DFT results

Compound, Space group, System, Theory, Remark, Computed bandgap energy [eV], observed
ZrCoBi, F-43m, -, HSE03, -, 1.3, -
Zn₄HfSnO₈, No. 216, -, PBE, -, 1.1, -
Mg₃ZnGe₂O₈, No. 164, -, PBEsol, -, 2.8, -
strontium fluoride, -, "(110)-oriented film, with a thickness of about 8 Å", HSE06@PBE, -, 7.6, -
vacancy-ordered double perovskite cesium hexachloroplumbate(IV), -, "(111) slab, film thickness 12.5 Å", PBE+D3(BJ), -, 1.7, -
In2GaAs3, I-4m2, -, rev-vdW-DF2, -, 0.0, -
zinc-blende SiGe, -, "(110) slab, film thickness: 9.8 Å, termination: H", HSE06@PBE, -, 1.7, "Si0.5Ge0.5 (alloy, amorphous): optical gap 1.45 eV (film, hydrogenated a-Si,Ge:H, about 50 at.% Ge, glow discharge, Tauc plot)"
MnFe2Si, Fm-3m, "(110) surface, 5.8 Å film", LDA, -, 0.0, -
bcc gold, -, "(110) slab, film thickness 6.9 Å", optB88-vdW, -, 0.0, "bulk Au (phase not stated): band gap 0 eV (a metal, no gap)"
WMoO₆, No. 6, "free-standing 2D crystal, 2-layer", PBE0@PBE, -, 2.9, -
CrTiCN, No. 123, "(110) slab, film thickness 8.3 Å", LDA, doubtful, 0.0, -
CaZn3Cu2, Cmmm, -, LDA, -, 0.0, -
α-calcium hydride, -, "(010) slab, film thickness 5.3 Å", PBEsol, -, 3.2, -
CdHgS₂, No. 156, "(112̄0) slab, film thickness 4.2 Å", PBE, -, 2.0, -
CrWN₂, No. 25, -, PW91, doubtful, 0.0, -
strontium hydride, No. 225, -, HSE06@PBE, -, 1.8, -